{"compound": "InGaZnO₄ with an amorphous structure", "system": "O atom (neighbours Zn at 1.90 Å (which has 3 O), In at 2.05 Å (5 O), In at 2.23 Å (6 O); 2.97 Å from the defect) at an O vacancy (charge +1; the missing O was bonded to 1 Ga and 3 Zn; nearest metals Zn at 1.8 Å, Zn at 1.9 Å, Zn at 2.6 Å, Ga at 3.0 Å and In at 3.4 Å)", "method": "HSE06 on r²SCAN geometries", "remark": "not checked against measurements; a learned potential made the glass; this form is never the stable one in HSE06", "isotropic ¹⁷O hyperfine constant a_iso [MHz]": -47.3, "¹⁷O hyperfine tensor eigenvalue closest to zero [MHz]": -31.7, "principal ¹⁷O HFCC (middle in magnitude) [MHz]": -32.2, "¹⁷O hyperfine principal value (largest in magnitude) [MHz]": -78.1}